* MnPt3Cu(001) surface (Cmcm, #63), 5.8 Å thick: DFT-r2SCAN (remark: not the ground state) surface energy 2.05 J/m²
* Co2NiCu2(10-11) surface (R-3m, #166), 8.5 Å thick: DFT-PBEsol surface energy 2.46 J/m²
* La2PdGa (P4/mmm), (110) surface, 10.3 Å film: DFT (LDA) (remark: doubtful: it includes the strain energy of another functional's geometry) surface energy 0.92 J/m²
* Ir3B2(010) surface (Fdd2, #43), 6.0 Å thick: BEEF-vdW (remark: doubtful: it includes the strain energy of another functional's geometry) surface energy 2.64 J/m²
* TaV3Ga2C2 (P3m1), (11-20) surface, 7.4 Å film: DFT-PBEsol surface energy 2.94 J/m²
* Cs2Rb2HgBi2(11-20) surface (R-3m, #166), 12.7 Å thick: DFT-PBEsol surface energy 0.19 J/m²
* Hf4Ru3Ir (I4/mmm), (100) surface, 6.8 Å film: DFT-r2SCAN surface energy 2.27 J/m²
* CoNi2Cu(11-20) surface (R-3m, #166), 3.7 Å thick: DFT-PBEsol surface energy 2.56 J/m²
* CaFePN(100) surface (P4/nmm, #129), 7.3 Å thick: MACE-MPA-0 (machine-learned potential) surface energy 1.58 J/m²
* BaSiF6 (barium hexafluorosilicate) (R-3m, #166), (11-20)-oriented surface, 3.6 Å thick: DFT (LDA) (remark: doubtful: it includes the strain energy of another functional's geometry) surface energy 0.54 J/m²
* BaMg2AgZn(100) surface (I4mm, #107), 4.6 Å thick: optB86b-vdW (remark: doubtful: it includes the strain energy of another functional's geometry) surface energy 0.76 J/m²
* In2SeS (Pmn21), (110) surface, 11.4 Å film: DFT-HSE06 surface energy 0.65 J/m²
* NbFeNi2(100) surface (I4/mmm, #139), 9.0 Å thick: DFT-HSE06 (remark: doubtful: it includes the strain energy of another functional's geometry) surface energy 2.33 J/m²
* BaSbAs(010) surface (P21/m, #11), 8.5 Å thick: DFT-PBEsol surface energy 0.44 J/m²
* Ra2PdO3(001) surface (Immm, #71), 13.5 Å thick: PET-MAD-S 1.6 (machine-learned potential) surface energy 0.40 J/m²
* Ni4CuSe8(001) surface (F-43m, #216), 14.8 Å thick: DFT-PBEsol surface energy 0.36 J/m²
* NaCoNi2O6(010) surface (C2/m, #12), 12.5 Å thick: DFT-HSE06 surface energy 1.37 J/m²
* Ru5Rh(010) surface (Cm, #8), 8.1 Å thick: PET-OMat-S (machine-learned potential) surface energy 3.14 J/m²
* Ag2SbF8 (C2/m), (010) surface, 7.7 Å film: SevenNet-l3i5 (machine-learned potential) surface energy 0.10 J/m²
* Y3GeTe2(11-20) surface (P-3m1, #164), 8.5 Å thick: PET-OMAD-S (machine-learned potential) surface energy 1.05 J/m²
* ordered In0.4Al0.6Sb(100) surface (I-4m2, #119), 8.9 Å thick: r²SCAN+SOC (remark: doubtful: it includes the strain energy of another functional's geometry) surface energy 0.55 J/m²
* HgZn2S2Se (P3m1), (11-20) surface, 7.9 Å film: PET-MAD-S 1.6+D3(BJ) (machine-learned potential) surface energy 0.48 J/m²
* Ta5Nb2Ni6(10-11) surface (R-3m, #166), 4.2 Å thick: PET-OMat-S (machine-learned potential) surface energy 2.58 J/m²
* MgCuP(11-20) surface (P63mc, #186), 11.8 Å thick: DFT-r2SCAN (remark: doubtful: the cells may differ in a second way, such as a distortion that only some of them made, so their differences needn't come from the stated change) surface energy 0.86 J/m²
* ordered Ta0.6Nb0.4C(010) surface (Immm, #71), 6.7 Å thick: SevenNet-0 (machine-learned potential) surface energy 1.65 J/m²
* BeZn3S4(100) surface (I-42m, #121), 10.5 Å thick: DFT-HSE06 surface energy 1.36 J/m²
* ZrAuGa(110) surface (Pnma, #62), 5.2 Å thick: DFT-r2SCAN surface energy 1.57 J/m²
* LaNi4Si2(101) surface (I4/mcm, #140), 10.3 Å thick: DFT-r2SCAN surface energy 1.61 J/m²
* AlB3As4 (R3m), (11-20) surface, 5.2 Å film: DFT-r2SCAN surface energy 1.06 J/m²
* InAl2P2Sb (Imm2), (010) surface, 12.4 Å film: PBEsol+D3(BJ) (remark: doubtful: it includes the strain energy of another functional's geometry) surface energy 0.98 J/m²
* La5Ag4Cu(101) surface (P4/mmm, #123), 3.6 Å thick: MACE-MPA-0 (machine-learned potential) surface energy 0.83 J/m²
* MgPtIn4(100) surface (I4/mcm, #140), 6.9 Å thick: MACE-MPA-0 (machine-learned potential) surface energy 0.52 J/m²